DFT results

| Crystal | System | Functional | Remark | Segregation energy at the most stable site, relative to the most stable site in bulk Rh (negative = bound) [eV] |
|---|---|---|---|---|
| H at the Σ3(111)[1-10] coherent twin boundary in fcc Rh | 1.33 solute atoms/nm² | DFT (PBEsol) | the same calculation in r2SCAN missed its lab check; the solute's site lies off the boundary plane | 0.01 |